{"formula": "cubic Mo3Zn2N(001) slab", "sg": "P4_132", "case": "5.0-Å-thick slab", "xc": "DFT-r2SCAN", "WF [eV]": 4.12}
{"formula": "tetragonal Mg4AgGa5(101) slab", "sg": "P4/mmm", "case": "8.9-Å-thick slab", "xc": "DFT-HSE06", "WF [eV]": 3.87}
{"formula": "Sc5GeTe4", "sg": "I4/m", "case": "(100) surface, 18.2 Å film", "xc": "r2SCAN+D3(BJ)-ATM+SOC", "WF [eV]": 3.20}
{"formula": "SrRh2As2", "sg": "P21/c", "case": "(001) surface, 16.7 Å film", "xc": "DFT-PBEsol", "WF [eV]": 4.22}
{"formula": "trigonal Ni2AgIn(10-10) slab", "sg": "P-3m1", "case": "5.8-Å-thick slab", "xc": "DFT-r2SCAN", "WF [eV]": 4.19}
{"formula": "monoclinic Ag2GaS3(010) slab", "sg": "Cc", "case": "12.0-Å-thick slab", "xc": "DFT-PBEsol", "WF [eV]": 5.96}
{"formula": "Rh2Sn", "sg": "Pnma", "case": "(110) surface, 6.7 Å film", "xc": "DFT-r2SCAN", "WF [eV]": 4.47}
{"formula": "Zr3Ti3GeSi2", "sg": "P-62m", "case": "(10-10) surface, 12.2 Å film", "xc": "DFT-r2SCAN", "WF [eV]": 3.61}
{"formula": "orthorhombic SrAuGa2Sn(100) slab", "sg": "Imm2", "case": "8.7-Å-thick slab", "xc": "DFT-r2SCAN", "WF [eV]": 3.87}
{"formula": "tetragonal WNi4(101) slab", "sg": "I4/m", "case": "9.0-Å-thick slab", "xc": "DFT-r2SCAN", "WF [eV]": 4.76}
{"formula": "tetragonal Sr2Fe2OSe2F2(100) slab", "sg": "I4/mmm", "case": "8.0-Å-thick slab", "xc": "DFT-r2SCAN", "WF [eV]": 3.38}
{"formula": "orthorhombic RhCu5Al6(010) slab", "sg": "Cmmm", "case": "6.3-Å-thick slab", "xc": "HISS", "remark": "doubtful", "WF [eV]": 4.70}